When Ge in place of Si at the interface of TiSi(111) on Si(001) (1.12×10¹⁴ per cm²) is calculated with DFT-HSE06 (remark: an idealized interface; the same calculation in r2SCAN failed its lab check), the E(impurity at interface) − E(impurity in bulk Si) is -0.13 eV, the interfacial segregation energy relative to bulk TiSi is -0.47 eV, the partitioning energy (bulk TiSi minus bulk Si) is 0.35 eV and the change in n-type Schottky barrier height (doped − undoped) is -0.02 eV.
When C-doped NiSi(212)/Si(001) interface (C on Si site) (1.69×10¹⁴ per cm²) is calculated with DFT-HSE06 (remark: another sort of site lies lower; the contact is strongly strained; an idealized interface; the same calculation in r2SCAN failed its lab check), the E(impurity at interface) − E(impurity in bulk Si) is -0.34 eV, the interfacial segregation energy relative to bulk NiSi is -2.65 eV and the partitioning energy (bulk NiSi minus bulk Si) is 2.31 eV.
We ran DFT-HSE06 on interstitial fluorine at the interface of GeO2 grown on (111)-oriented germanium (1.79×10¹⁴ per cm²) (remark: another sort of site lies lower; a nearly equal site gives another shift; an idealized interface; this method failed its lab check) and found that its E(impurity at interface) − E(impurity in bulk Ge) is -0.80 eV.
We ran DFT-HSE06 on Mg in place of Ge or Si at the interface of Si on Si0.75Ge0.25(001) (1.66×10¹⁴ per cm²) (remark: the alloy is an ordered stand-in) and found that its interfacial segregation energy relative to bulk Si0.75Ge0.25 is -0.06 eV, its E(impurity at interface) − E(impurity in bulk Si) is -0.28 eV and its partitioning energy (bulk Si minus bulk Si0.75Ge0.25) is 0.23 eV.
We ran DFT-HSE06 on substitutional Pb on the Si site at the GaP/Si(001) interface (1.69×10¹⁴ per cm²) and found that its E(impurity at interface) − E(impurity in bulk Si) is -0.04 eV and its change in ΔE_v and ΔE_c (GaP − Si) is 0.12 eV.
We ran DFT-HSE06 on substitutional As on the Si site at the 4H-SiC(0001)/SiO2 interface (1.74×10¹⁴ per cm²) (remark: an idealized interface; this method failed its lab check) and found that its dopant energy at the interface minus that in bulk 4H-SiC is 0.02 eV.
We ran DFT-HSE06 on O as an interstitial at the interface of Si0.5Ge0.5 on Si(001) (1.69×10¹⁴ per cm²) (remark: the alloy is an ordered stand-in) and found that its E(impurity at interface) − E(impurity in bulk Si) is -0.09 eV, its interfacial segregation energy relative to bulk Si0.5Ge0.5 is 0.03 eV, its partitioning energy (bulk Si0.5Ge0.5 minus bulk Si) is -0.11 eV and its change in ΔE_v and ΔE_c (Si0.5Ge0.5 − Si) is 0.07 eV.
We ran DFT-HSE06 on the Mg-on-Al or Mg-on-Ga substitutional defect at the interface of Al0.25Ga0.75As on (001) GaAs (1.56×10¹⁴ per cm²) and found that its interfacial segregation energy relative to bulk GaAs is 0.01 eV, its interfacial segregation energy relative to bulk Al0.25Ga0.75As is -0.02 eV and its site-energy difference ΔE (Al0.25Ga0.75As interior − GaAs interior) is 0.03 eV.